Calculated properties

## wurtzite Al0.67Sc0.33N with Y on 16.7% of the cation sites, stress-free, one quasi-random Al24Sc16Y8N48 cell, uniform polarization reversal through the layered hexagonal structure
r²SCAN+rVV10 results
remark: this method missed its lab check; real films switch at far lower fields
intrinsic E$_{c}$ from the steepest slope of the path (forward): 11.4 MV/cm
E$_{c}$,int from the path's maximum slope, backward direction: 12.1 MV/cm

## the gas-phase reaction Si3H8 + H2O → SiH2(SiH3)(OH) + SiH4
CCSD(T)//PBE0-D3(BJ) results
remark: not checked against measurements
ΔH_298K for the reaction: -72.5 kJ/mol

## Ni(111) under 1.5% of biaxial compression
RPBE results
work function: 4.9 eV

## one Na atom on free-standing monolayer 1H-MoTe2 with O in place of one Te of the upper face, where it lands from above
r²SCAN+rVV10 results
electrons lost by Na according to Bader charge analysis: 0.91 e
Na magnetic moment (Hirshfeld): 0.00 μ_B
spin moment of the whole cell (N↑ − N↓): 1 μ_B
d$_{min}$(Na–O): 2.18 Å
d$_{min}$(Na–Mo): 3.38 Å

## gaseous TiMeCl⁻, doublet, anion of: chloro(methyl)titanium
ωB97X-D3(BJ) results
remark: a ground state's spin is unsure
E$_{ZPE}$: 0.905 eV
lowest harmonic vibrational frequency: 47 cm⁻¹
highest harmonic vibrational frequency: 3083 cm⁻¹

## aqueous [CrCl$_{2}$(OH)(H$_{2}$O)$_{3}$] complex, octahedral, spin multiplicity 4
B3LYP-D4/C-PCM with no outer waters results
highest harmonic vibrational frequency: 3808 cm⁻¹

## bare amorphous HfO2, reaction Hf(NEtMe)4 → Hf(NEtMe)3* + NEtMe* (Hf(NEtMe)4 = tetrakis(ethylmethylamido)hafnium), 1.19 nm² cell, gas at 10 Pa
transition-state theory on ωB97M-V//r²SCAN+rVV10 results
remark: r2SCAN+rVV10 missed its lab check on sticking probabilities; crowded by its periodic images; one patch of a glass that a learned potential made; the adsorbed molecule has a nearly broken bond
log10 of the net turnover frequency in s⁻¹ at 150 °C, neglecting competing reactions: 4.1
log10 of the net turnover frequency in s⁻¹ at 250 °C, neglecting competing reactions: 4.1
log10 of the net turnover frequency in s⁻¹ at 350 °C, neglecting competing reactions: 4.0
log10 of the net turnover frequency in s⁻¹ at 450 °C, neglecting competing reactions: 4.0

## Au-for-Mo substitution in a freestanding 2H-phase MoTe$_{2}$ monolayer
dielectric-dependent range-separated hybrid r²SCAN results
q at E$_{F}$ = E$_{VBM}$ + E$_{g}$/2: 0.00 e
highest thermodynamically stable charge state: 1 e
minimum stable charge state: -1 e

## reaction Rh(Me-amd)(CO)2* + H* → Rh(CO)2* + HMe-amd* on Si-terminated MnP-type RhSi(011) (axes b < a < c), HMe-amd: N,N'-dimethylacetamidine, Me-amd: N,N'-dimethylacetamidinate
optB88-vdW//rev-vdW-DF2 results
remark: this method puts whole depositions too far uphill
reaction energy E$_{rxn}$, non-interacting separate adsorbates: -0.51 eV

## isolated neutral S–Cl atom pair, lowest-energy electronic solution found, vs. two non-interacting atoms
scalar-relativistic MP2 results
remark: not checked against measurements
interatomic potential energy U(r) at r = 0.15 Å: 9747.5 eV
interatomic potential energy U(r) at r = 0.2 Å: 5606.1 eV
interatomic potential energy U(r) at r = 0.25 Å: 3532.7 eV
interatomic potential energy U(r) at r = 0.3 Å: 2414.1 eV
interatomic potential energy U(r) at r = 0.35 Å: 1752.3 eV
interatomic potential energy U(r) at r = 0.4 Å: 1247.4 eV

## clean (100)-oriented TiN surface, H2O adsorbed on a full inhibitor layer of acetylacetone (enol) (bound by Hacac → C5H7O2* + ½ H2; 3.4 per nm²), surface cell area 1.78 nm²
transition-state theory on r²SCAN+rVV10 results
remark: this method missed its lab check on layers' densities and losses
Arrhenius activation energy for molecular desorption (250 °C): 1.07 eV
log10(ν$_{des}$ / s⁻¹) for desorption of the intact molecule at 250 °C: 16.9
common logarithm of k$_{des}$ in s⁻¹ for the molecularly adsorbed species leaving intact at 150 °C: 4.2
common logarithm of k$_{des}$ in s⁻¹ for the molecularly adsorbed species leaving intact at 250 °C: 6.7
common logarithm of k$_{des}$ in s⁻¹ for the molecularly adsorbed species leaving intact at 350 °C: 8.3
common logarithm of k$_{des}$ in s⁻¹ for the molecularly adsorbed species leaving intact at 450 °C: 9.5

## thermal ALD of Ir on Ir(211) from IrF6, then B2H6, doses: 10 Pa for 2 s then 100 Pa for 10 s, with 5 s purges
a mean-field microkinetic model on r²SCAN+rVV10//rev-vdW-DF2 (worse than guessing on published processes) results
remark: this model missed its lab check; every site acts as a step edge in the model; saturation is unsure, as dense layers rebuild the surface; self-limited growth
net Ir gain per ALD cycle at a substrate temperature of 100 °C: 5.0 atoms/nm²
net Ir gain per ALD cycle at a substrate temperature of 200 °C: 6.2 atoms/nm²
net Ir gain per ALD cycle at a substrate temperature of 300 °C: 13 atoms/nm²

## one Pd atom on free-standing monolayer h-BN with a four-atom hole (one B and its three neighbours), where it lands, in a periodic sheet of 68 atoms
r²SCAN+rVV10 results
E$_{HOMO}$ vs. vacuum level on the side with the atom: -4.76 eV
lowest unoccupied level relative to vacuum on the atom side: -2.05 eV

## bare Ta(110), ordered monolayer of the thiol C6H6S (R-SH → RS* + ½ H2, R = phenyl)
BEEF-vdW on rev-vdW-DF2 geometries results
remark: not checked against measurements; a small difference, which magnifies errors; at one density or more, a packing with broken molecules is lower, so the layer may not last
incremental reaction energy per added molecule (3.72 → 4.35 nm⁻², negative if exothermic): -3.6 eV

## wurtzite GaN (P6$_{3}$mc), Rh$_{\mathrm{Ga}}$ center, overall spin moment 1 μB when the defect charge is +1, 2 μB when it is 0
r²SCAN results
remark: such energies were too low in their lab check
vertical emission energy for radiative electron capture at charge state +1: 0.74 eV
vertical optical transition energy for electron ionization at q = 0: 1.79 eV
vertical luminescence energy for valence-band hole capture, initial defect charge 0: 0.57 eV
vertical photoionisation energy for hole release from charge state +1: 1.62 eV

## an isolated pair of neutral Mg and Br atoms, lowest electronic state found, relative to the separate atoms
scalar-relativistic LDA results
remark: not checked against measurements; the basis may hold a barely bound electron too tightly
interatomic potential energy U(r) at r = 0.6 Å: 502.0 eV

## F on O's site in amorphous In-Ga-Zn oxide (In:Ga:Zn = 1:3:6), at an O site originally bonded to Ga at 1.87 Å, Zn at 1.97 Å, Zn at 2.05 Å, Zn at 2.05 Å, Fermi level at the conduction band minimum, against ½F2 and ½O2
HISS results
remark: a learned potential made the glass; not checked against measurements; one site in one model; the ion has left its site, so it's more like an interstitial near a neutral vacancy; includes a lasting rearrangement of the glass
formation energy at charge -1: 0.61 eV

## ionizing collision of an electron with a free MoCl$_{2}$Br molecule producing MoClBr + Cl⁺ + 2e
B2GP-PLYP-D3(BJ)//ωB97X-D3(BJ) results
remark: not checked against measurements
thermochemical threshold at 0 K: 16.87 eV

## one As dopant at a first-layer Mo lattice site of the Mo(111) slab
RPBE on rescaled rev-vdW-DF2 geometries results
remark: the same calculation in rev-vdW-DF2 missed its lab check on pure metals
substitutional impurity formation energy (μ_As set by gaseous AsH$_{3}$ minus 3/2 H$_{2}$, μ_Mo by bulk solid Mo): -2.45 eV
segregation energy relative to the equivalent site 5.2 Å below the surface (negative if this site is favored): -2.83 eV

## interstitial H atom beneath the Al$_{3}$Ta(110) surface with Al termination, H coverage 10.0 atoms/nm² (7 per cell), most weakly bound atom at its most stable subsurface site within 2.15 Å of the surface, the rest staying adsorbed
RPBE on rescaled rev-vdW-DF2 geometries results
remark: the same calculation in rev-vdW-DF2 missed its lab check on pure metals
relative energy vs. surface H: 0.70 eV

## tetragonal (P42/nmc) HfO2 with Ca on 9.38% of the cation sites and compensating vacancies on 4.69% of the O sites, stress-free, one quasi-random Hf29Ca3O61 cell
LDA results
remark: not checked against measurements; the tetragonal cell is distorted, and is tetragonal only on average; nearer to cubic than to tetragonal
shortest axis of the pseudocubic unit cell: 5.043 Å
intermediate-length cell edge in the pseudocubic setting: 5.055 Å
longest pseudocubic axis: 5.060 Å

## gas-phase dissociative ionization e⁻ + Ru(OMe)3 → Ru(OMe)2⁺ + OCH3 + 2 e⁻
B2GP-PLYP-D3(BJ)//ωB97X-D3(BJ) results
remark: not checked against measurements; a ground state's spin is unsure
thermochemical threshold at 0 K: 10.33 eV

## the gas-phase reaction TaF4(OiPr) → TaHF4 + Me2CO
ωB97M(2)//ωB97M-V results
remark: not checked against measurements; the saddle lies below the separated products
ΔH^‡(298 K), single step: 161.0 kJ/mol

## deprotonation of [Cu(C$_{3}$H$_{2}$O$_{4}$)(H$_{2}$O)$_{3}$] to [Cu(C$_{3}$H$_{2}$O$_{4}$)(OH)(H$_{2}$O)$_{2}$]⁻ and H⁺ in aqueous solution, ligand, in any protonation state: malonate
r²SCAN-D4/SMD//B3LYP-D4 with no outer waters and a literature proton hydration energy results
remark: the same calculation in ωB97M-V/SMD missed its lab check; the method's mean absolute error on like measurements is 4.0 log units
−log₁₀ K$_{a}$ (T = 25 °C): 8.4

## Si(100)-(2×1), with one F on each dimer atom, etch step (*O)(*Si)(*SiF)SiF + HF(g) → (*Si)(*SiF)SiF2···*OH (HF adding across the Si-O back bond; O inserted in one of its back bonds), 1.18 nm² cell
HSE06-D3(BJ)//r²SCAN+rVV10 with a ωB97M-V cluster correction results
remark: r2SCAN+rVV10 missed its lab check on barriers
ΔE‡ relative to the adsorbed reactants: 1.23 eV
transition state energy E$_{TS}$ referenced to the free reactants: 0.87 eV
reverse activation energy: 0.50 eV

## gas-phase reaction Mo(NMe2)6 + NH3 → Mo(NH2)(NMe2)5 + HNMe2
ωB97M-V//PBE0-D3(BJ) results
remark: not checked against measurements
ΔH_298K for the reaction: 16.2 kJ/mol
free energy change ΔG for the reaction at 298 K, 1 bar: 1 kJ/mol
free energy change ΔG for the reaction at 500 K, 1 bar: -9 kJ/mol
free energy change ΔG for the reaction at 700 K, 1 bar: -19 kJ/mol

## InGaZnO$_{4}$ in the amorphous state, O atom (bonded to 1 In, 1 Ga and 1 Zn; 3.20 Å from the defect) at interstitial H (charge -1; as a hydroxyl; nearest metals Zn at 2.4 Å, Ga at 2.4 Å, Zn at 2.7 Å, In at 3.1 Å and In at 3.3 Å)
HSE06 on r²SCAN geometries results
remark: such values missed their lab check; a learned potential made the glass; metals trap two of the electrons, and in HSE06 such forms are almost never as stable as charge +1; includes a lasting rearrangement of the glass
nuclear quadrupole coupling constant C_Q of ¹⁷O: 4.60 MHz

## reaction MnBr(CO)2(g) + e⁻ → Mn(CO)2⁺(g) + Br⁻(g) + e⁻
ωB97M-V//ωB97X-D3(BJ) results
remark: not checked against measurements
thermochemical threshold at 0 K: 6.80 eV

## diamond-cubic Ge, Sn$_{\mathrm{Ge}}$–V$_{\mathrm{Ge}}$ center, at the measured lattice, charge -2, atom: Sn with 6 Ge at 2.84 to 2.85 Å, part of the defect
r²SCAN ΔSCF results
remark: such values missed their lab check, which had only other elements; one k-point can split like atoms by about 0.3 eV; less sure, as charge may have moved towards the hole
Sn 3d BE shift referenced to the tin-on-germanium defect with charge 0: -0.35 eV
final-state component of the Sn 3d CLS (vs. Sn_Ge with q = 0): -0.12 eV

## beta-Si$_{3}$N$_{4}$, N$_{\mathrm{i}}$ center, net spin moment: 1 μB for charge -2, 0 μB for charge -3, metastable defect configuration for charge -3
DD-r²SCAN results
remark: one charge is never the lowest (negative U); such barriers missed their lab check, and real ones can be far lower
classical activation energy for electron capture at charge -2, from the CC diagram: 0.10 eV
E$_{b}$ (Marcus), electron capture, q = -2: 0.13 eV
hole capture barrier from Marcus theory (initial charge state -3): 1.92 eV

## the gas-phase reaction AlFI2 → AlI2 + F
r²SCAN+rVV10//PBE0-D3(BJ) results
remark: not checked against measurements
ΔH_298K of reaction: 616.9 kJ/mol

## Mo_Se substitutional impurity in unsupported Janus monolayer MoSSe with 2H structure
r²SCAN+rVV10 results
remark: such values missed their lab check
transition level ε(+/0) measured from the VBM: 0.38 eV
transition level ε(+/0) measured down from the CBM: 1.29 eV
ε(+1/0) vs. vacuum: -5.50 eV
transition level ε(0/-) measured from the VBM: 1.33 eV
transition level ε(0/-) measured down from the CBM: 0.34 eV
ε(0/-1) vs. vacuum: -4.55 eV